| compound | system | method | remark | result |
|---|---|---|---|---|
| clean (0001) facet of Ru | reaction Ru(tmm)(CO)3 → Ru(tmm)(CO)2* + CO* (Ru(tmm)(CO)3 = tricarbonyl(trimethylenemethane)ruthenium) at a full inhibitor layer of acetone (bound by acetone → C3H5O* + ½ H2; 4.4 per nm²), cell footprint 1.57 nm² | rev-vdW-DF2//r²SCAN+rVV10 | not checked against measurements; the inhibitors move aside, over an unknown barrier; the top may be a constrained point on the way into the layer | transition-state energy relative to the separated reactants -0.01 eV; ΔE<sub>TS</sub> = E<sub>TS</sub>(with inhibitor) − E<sub>TS</sub>(without inhibitor), best site on each surface 3.32 eV |
| bare TiN(100) surface | tricarbonyl(cycloheptatriene)molybdenum adsorbed on a full inhibitor layer of 3-hexyne (bound by hexyne → C6H9* + ½ H2; 2.8 per nm²), cell footprint 1.78 nm² | transition-state theory on optB88-vdW//r²SCAN+rVV10 | not checked against measurements; with estimated vibrations | Arrhenius activation energy of molecular desorption at 250 °C 0.67 eV; log10 of the molecular desorption rate constant in s⁻¹ at 150 °C 9.9; log10 of the molecular desorption rate constant in s⁻¹ at 250 °C 11.4; log10 of the molecular desorption rate constant in s⁻¹ at 350 °C 12.5 |